Simulation summary

Crystal; Space group; Method; Theoretical lowest direct band-gap energy E_dir [eV]
tetragonal GaInN5Sc3; I4mm; PBEsol; 0.418